- reaction Ru(chd)(CO)3* → Ru(CO)3* + chd* on Ru(10-15) precovered with 11.8 H per nm², 1.69 nm² cell, chd: 1,3-cyclohexadiene: optB88-vdW//rev-vdW-DF2 (remark: the same calculation in rev-vdW-DF2 missed its lab check on clean surfaces' barriers; the clean surface was searched harder than the layer; DFT didn't follow the whole path; it binds differently on the clean surface; the clean surface's value is doubtful) transition-state destabilisation relative to the clean surface, both energies referenced to the gas (positive = less stable) 2.19 eV
- surface reaction NH3* → NH2* + H* over Ir(211) in the presence of 1.6 adsorbed acac groups per nm², 1.82 nm² cell, acac: acetylacetonate: r2SCAN+rVV10//rev-vdW-DF2 (remark: the same calculation in rev-vdW-DF2 missed its lab check on clean surfaces' barriers; the layer has a lower arrangement that the search missed; counts from the reactant's rearranged layer; the search may have missed a lower arrangement of the layer; the clean surface's cell may differ in width) transition-state destabilisation relative to the clean surface, both energies referenced to the gas (positive = less stable) 0.26 eV